First-principles data

Compound  Symmetry  System  Functional  Result  observed
CuFeAs2O6  R3, #146  -  PET-OMat-S (machine-learned potential)  elastic modulus C<sub>44</sub> 16.78 GPa; Poisson's ratio from the Hill-averaged bulk and shear moduli 0.303; polycrystalline longitudinal sound velocity 4.459 km/s; transverse wave speed c<sub>T</sub> in a polycrystalline solid 2.370 km/s; Debye temperature Θ<sub>D</sub> from the average sound velocity 334.6 K  -
Cd<sub>6</sub>HgS<sub>3</sub>Te<sub>4</sub>  R3m  -  Stillinger-Weber (force field)  elastic modulus C<sub>44</sub> 22.43 GPa; Poisson's ratio from the Hill-averaged bulk and shear moduli 0.288; polycrystalline longitudinal sound velocity 3.663 km/s; transverse wave speed c<sub>T</sub> in a polycrystalline solid 2.000 km/s; Debye temperature Θ<sub>D</sub> from the average sound velocity 214.3 K  -
In<sub>5</sub>GaP<sub>6</sub>  P3m1  -  PET-OMat-S (machine-learned potential)  elastic modulus C<sub>44</sub> 28.18 GPa; Poisson's ratio from the Hill-averaged bulk and shear moduli 0.269; theoretical Vickers hardness (H<sub>v</sub>, empirical model) 4.946 GPa; polycrystalline longitudinal sound velocity 4.798 km/s; transverse wave speed c<sub>T</sub> in a polycrystalline solid 2.699 km/s; Debye temperature Θ<sub>D</sub> from the average sound velocity 303.6 K  -
Nb<sub>5</sub>WSi<sub>4</sub>  P4/mmm  -  PET-OMat-S (machine-learned potential)  elastic modulus C<sub>44</sub> 3.48 GPa; Poisson's ratio from the Hill-averaged bulk and shear moduli 0.435  -
Ga<sub>2</sub>Al<sub>4</sub>AsP<sub>5</sub>  P3m1  -  PET-OMAD-S (machine-learned potential)  elastic modulus C<sub>44</sub> 36.66 GPa; Poisson's ratio from the Hill-averaged bulk and shear moduli 0.273; theoretical Vickers hardness (H<sub>v</sub>, empirical model) 6.344 GPa; polycrystalline longitudinal sound velocity 6.499 km/s; transverse wave speed c<sub>T</sub> in a polycrystalline solid 3.632 km/s; Debye temperature Θ<sub>D</sub> from the average sound velocity 438.2 K  -
Cd<sub>3</sub>HgSeTe<sub>3</sub>  P3m1  -  Stillinger-Weber (force field)  elastic modulus C<sub>44</sub> 18.35 GPa; Poisson's ratio from the Hill-averaged bulk and shear moduli 0.304; polycrystalline longitudinal sound velocity 3.350 km/s; transverse wave speed c<sub>T</sub> in a polycrystalline solid 1.778 km/s; Debye temperature Θ<sub>D</sub> from the average sound velocity 185.8 K  -
In<sub>2</sub>YAl<sub>2</sub>N<sub>5</sub>  I-4m2  -  PET-OMAD-S (machine-learned potential)  elastic modulus C<sub>44</sub> 40.75 GPa; Poisson's ratio from the Hill-averaged bulk and shear moduli 0.345; polycrystalline longitudinal sound velocity 6.366 km/s; transverse wave speed c<sub>T</sub> in a polycrystalline solid 3.095 km/s; Debye temperature Θ<sub>D</sub> from the average sound velocity 432.5 K  -
divanadium carbide (V<sub>2</sub>C)  P-3m1  -  PET-MAD-S 1.6 (machine-learned potential)  elastic modulus C<sub>44</sub> 63.64 GPa; Poisson's ratio from the Hill-averaged bulk and shear moduli 0.269; polycrystalline longitudinal sound velocity 7.928 km/s; transverse wave speed c<sub>T</sub> in a polycrystalline solid 4.459 km/s; Debye temperature Θ<sub>D</sub> from the average sound velocity 669.3 K  VC0.5 (alloy, orthorhombic, Pbcn): Debye temperature 490 K (calorimetric)
VRu<sub>2</sub>Zn  Fm-3m  -  DFT-r2SCAN  elastic modulus C<sub>44</sub> 124.8 GPa; Poisson's ratio from the Hill-averaged bulk and shear moduli 0.328; polycrystalline longitudinal sound velocity 6.158 km/s; transverse wave speed c<sub>T</sub> in a polycrystalline solid 3.117 km/s; Debye temperature Θ<sub>D</sub> from the average sound velocity 439.7 K  -
In<sub>4</sub>B<sub>2</sub>P<sub>3</sub>As<sub>3</sub>  P3m1  -  DFT-r2SCAN  elastic modulus C<sub>44</sub> 31.22 GPa; Poisson's ratio from the Hill-averaged bulk and shear moduli 0.324; theoretical Vickers hardness (H<sub>v</sub>, empirical model) 4.338 GPa; polycrystalline longitudinal sound velocity 4.708 km/s; transverse wave speed c<sub>T</sub> in a polycrystalline solid 2.405 km/s; Debye temperature Θ<sub>D</sub> from the average sound velocity 285.2 K  -
Rb<sub>2</sub>GeH<sub>5</sub>F  I4mm  using the Rb<sub>2</sub>SiH<sub>5</sub>F cell parameters  PET-MAD-S 1.6 (machine-learned potential)  elastic modulus C<sub>44</sub> 10.10 GPa; Poisson's ratio from the Hill-averaged bulk and shear moduli 0.302; polycrystalline longitudinal sound velocity 3.194 km/s; transverse wave speed c<sub>T</sub> in a polycrystalline solid 1.702 km/s; Debye temperature Θ<sub>D</sub> from the average sound velocity 227.7 K  -
AgHgPS4  I-4  -  PET-MAD-S 1.6+D3(BJ) (machine-learned potential)  elastic modulus C<sub>44</sub> 17.54 GPa; Poisson's ratio from the Hill-averaged bulk and shear moduli 0.372; polycrystalline longitudinal sound velocity 3.167 km/s; transverse wave speed c<sub>T</sub> in a polycrystalline solid 1.430 km/s; Debye temperature Θ<sub>D</sub> from the average sound velocity 166.8 K  -
BeHgMg2Te4  P3m1, #156  -  SevenNet-0 (machine-learned potential)  elastic modulus C<sub>44</sub> 10.85 GPa; Poisson's ratio from the Hill-averaged bulk and shear moduli 0.357; polycrystalline longitudinal sound velocity 3.417 km/s; transverse wave speed c<sub>T</sub> in a polycrystalline solid 1.611 km/s; Debye temperature Θ<sub>D</sub> from the average sound velocity 170.4 K  -
LiMgPtBi  F-43m  -  DFT-r2SCAN  elastic modulus C<sub>44</sub> 33.41 GPa; Poisson's ratio from the Hill-averaged bulk and shear moduli 0.385; polycrystalline longitudinal sound velocity 3.343 km/s; transverse wave speed c<sub>T</sub> in a polycrystalline solid 1.448 km/s; Debye temperature Θ<sub>D</sub> from the average sound velocity 184.7 K  -
TiW<sub>2</sub>O<sub>8</sub>  P-3m1  -  MACE-MPA-0+D3(BJ) (machine-learned potential)  elastic modulus C<sub>44</sub> 10.36 GPa; Poisson's ratio from the Hill-averaged bulk and shear moduli 0.402; polycrystalline longitudinal sound velocity 3.730 km/s; transverse wave speed c<sub>T</sub> in a polycrystalline solid 1.512 km/s; Debye temperature Θ<sub>D</sub> from the average sound velocity 200.7 K  -
magnesium (Mg)  I4/mmm  -  r2SCAN+rVV10  elastic modulus C<sub>44</sub> 36.05 GPa  -
Fe<sub>5</sub>Al<sub>2</sub>  R-3m  -  EAM (force field)  elastic modulus C<sub>44</sub> 61.51 GPa; Poisson's ratio from the Hill-averaged bulk and shear moduli 0.289; polycrystalline longitudinal sound velocity 6.136 km/s; transverse wave speed c<sub>T</sub> in a polycrystalline solid 3.344 km/s; Debye temperature Θ<sub>D</sub> from the average sound velocity 477.0 K  -
PdPtAgZn  I4/mmm  -  PET-OMAD-S (machine-learned potential)  elastic modulus C<sub>44</sub> 80.76 GPa; Poisson's ratio from the Hill-averaged bulk and shear moduli 0.356; polycrystalline longitudinal sound velocity 4.153 km/s; transverse wave speed c<sub>T</sub> in a polycrystalline solid 1.963 km/s; Debye temperature Θ<sub>D</sub> from the average sound velocity 268.4 K  -
Hf<sub>2</sub>V<sub>3</sub>Rh  R-3m  -  SevenNet-0 (machine-learned potential)  elastic modulus C<sub>44</sub> 19.13 GPa; Poisson's ratio from the Hill-averaged bulk and shear moduli 0.430; polycrystalline longitudinal sound velocity 4.412 km/s; transverse wave speed c<sub>T</sub> in a polycrystalline solid 1.550 km/s; Debye temperature Θ<sub>D</sub> from the average sound velocity 205.9 K  -
ZrNi<sub>2</sub>Cu<sub>3</sub>  P6/mmm  -  PET-OMat-S (machine-learned potential)  elastic modulus C<sub>44</sub> 56.37 GPa; Poisson's ratio from the Hill-averaged bulk and shear moduli 0.316; polycrystalline longitudinal sound velocity 5.305 km/s; transverse wave speed c<sub>T</sub> in a polycrystalline solid 2.751 km/s; Debye temperature Θ<sub>D</sub> from the average sound velocity 385.7 K  -
Ta<sub>3</sub>MoC<sub>4</sub>  I4/mmm  -  PET-OMAD-S (machine-learned potential)  elastic modulus C<sub>44</sub> 107.9 GPa; Poisson's ratio from the Hill-averaged bulk and shear moduli 0.289; polycrystalline longitudinal sound velocity 6.245 km/s; transverse wave speed c<sub>T</sub> in a polycrystalline solid 3.403 km/s; Debye temperature Θ<sub>D</sub> from the average sound velocity 511.9 K  -
Ag<sub>8</sub>Ga  I4/mmm  -  GFN1-xTB (tight binding)  elastic modulus C<sub>44</sub> 26.36 GPa; Poisson's ratio from the Hill-averaged bulk and shear moduli 0.419; polycrystalline longitudinal sound velocity 3.608 km/s; transverse wave speed c<sub>T</sub> in a polycrystalline solid 1.344 km/s; Debye temperature Θ<sub>D</sub> from the average sound velocity 171.1 K  -
In<sub>4</sub>GaBN<sub>6</sub>  P3  -  GFN1-xTB (tight binding)  elastic modulus C<sub>44</sub> 36.79 GPa; Poisson's ratio from the Hill-averaged bulk and shear moduli 0.313; polycrystalline longitudinal sound velocity 5.089 km/s; transverse wave speed c<sub>T</sub> in a polycrystalline solid 2.656 km/s; Debye temperature Θ<sub>D</sub> from the average sound velocity 365.3 K  -
ilmenite-type zinc metasilicate  R-3  -  PET-OMat-S (machine-learned potential)  elastic modulus C<sub>44</sub> 21.36 GPa; Poisson's ratio from the Hill-averaged bulk and shear moduli 0.351; polycrystalline longitudinal sound velocity 7.217 km/s; transverse wave speed c<sub>T</sub> in a polycrystalline solid 3.458 km/s; Debye temperature Θ<sub>D</sub> from the average sound velocity 549.7 K  -